DFT results

With RPBE//r2SCAN+rVV10, we obtain for the reaction Al(PEt3)* + 3 F* → AlF3(PEt3)(g) at the added Al atom (originally bonded to 5 F) on α-AlF3(01-12) plus one AlF3 unit (periodic surface cell, 1.92 nm² in area) (remark: not checked against measurements; a state may be metastable) a desorption energy of the etch product of 0.72 eV.